First-principles data

Calculations on an O atom (bonded to 1 Ga and 2 Zn; 3.16 Å from the defect) at an O vacancy (charge +2; the missing O was bonded to 1 In, 1 Ga and 1 Zn; nearest metals In at 2.2 Å, Ga at 2.3 Å, Zn at 2.4 Å, Zn at 3.2 Å and Zn at 3.3 Å) in amorphous mixed oxide of indium, gallium and zinc in the atomic proportions 1:1:2 with HSE06 on r²SCAN geometries (remark: such values missed their lab check; a learned potential made the glass) yield a quadrupole coupling C_Q of ¹⁷O of 5.88 MHz.
With HSE06 on r²SCAN geometries, we obtain for an O atom (bonded to 2 Ga and 1 Zn at 1.88 to 1.96 Å) in amorphous mixed oxide of indium, gallium and zinc in the atomic proportions 2:1:3 (pristine structure from quench run 3) (remark: such values missed their lab check; a learned potential made the glass) a quadrupole coupling C_Q of ¹⁷O of 5.21 MHz.
Calculations on an O atom (of a hydroxyl; neighbours Ga at 1.87 Å (which has 4 O), Ga at 1.98 Å (5 O); H at 0.983 Å; 0.98 Å from the defect) at interstitial H (charge +1; as a hydroxyl; nearest metals Ga at 2.4 Å, Ga at 2.5 Å, Ga at 2.8 Å, Ga at 3.0 Å and Ga at 3.1 Å) in Ga2O3 with an amorphous structure with LAK on r²SCAN geometries (remark: such values missed their lab check; a learned potential made the glass; includes a lasting rearrangement of the glass) yield a quadrupole coupling C_Q of ¹⁷O of 6.32 MHz and a field-gradient asymmetry η of 0.84.
Calculations on an O atom (bonded to 3 Ga; 3.70 Å from the defect) (the higher in coupling of 2 such) at an O vacancy holding one H (charge -1; as H on metal; the missing O was bonded to 4 Ga; nearest metals Ga at 1.4 Å, Ga at 1.8 Å, Ga at 2.3 Å, Ga at 2.5 Å and Ga at 3.3 Å) in amorphous ternary oxide containing indium and gallium in a mole ratio of 1 to 5 with DFT-r2SCAN (remark: such values missed their lab check; a learned potential made the glass; it may ionize in a larger cell; metals trap two of the electrons, and in HSE06 such forms are almost never as stable as charge +1) yield a quadrupole coupling C_Q of ¹⁷O of 5.82 MHz and a field-gradient asymmetry η of 0.20.
With LAK on r²SCAN geometries, we obtain for an O atom (bonded to 3 Ga; 2.38 Å from the defect) at an O vacancy (charge +2; the missing O was bonded to 3 Ga; nearest metals Ga at 1.9 Å, Ga at 2.6 Å, Ga at 2.8 Å, Ga at 3.0 Å and Ga at 3.0 Å) in amorphous ternary oxide containing gallium and zinc in a mole ratio of 5 to 1 (remark: such values missed their lab check; a learned potential made the glass; includes a lasting rearrangement of the glass) a quadrupole coupling C_Q of ¹⁷O of 6.34 MHz.
Calculations on an O atom (bonded to 3 In and 1 Zn; 3.69 Å from the defect) at an O vacancy (charge +2; the missing O was bonded to 3 In; nearest metals In at 2.0 Å, In at 2.3 Å, Zn at 3.3 Å, In at 3.3 Å and In at 3.6 Å) in amorphous ternary oxide containing indium and zinc in a mole ratio of 2 to 1 with HSE06 on r²SCAN geometries (remark: such values missed their lab check; a learned potential made the glass; the structure isn't a minimum in HSE06; includes a lasting rearrangement of the glass) yield a quadrupole coupling C_Q of ¹⁷O of -2.42 MHz.
Calculations on an O atom (bonded to 1 In and 3 Ga at 1.88 to 2.25 Å) in amorphous ternary oxide containing indium and gallium in a mole ratio of 1 to 1 (pristine structure from quench run 6) with DFT-r2SCAN (remark: such values missed their lab check; a learned potential made the glass) yield a quadrupole coupling C_Q of ¹⁷O of 2.82 MHz and a field-gradient asymmetry η of 0.53.
Calculations on an O atom (bonded to 1 In, 1 Ga and 1 Zn; 2.48 Å from the defect) at interstitial H (charge +1; as a hydroxyl; nearest metals Zn at 2.3 Å, Zn at 2.5 Å, Zn at 2.8 Å, Ga at 3.1 Å and Zn at 3.1 Å) in amorphous mixed oxide of indium, gallium and zinc in the atomic proportions 3:1:2 with LAK on r²SCAN geometries (remark: such values missed their lab check; a learned potential made the glass) yield a quadrupole coupling C_Q of ¹⁷O of 4.54 MHz.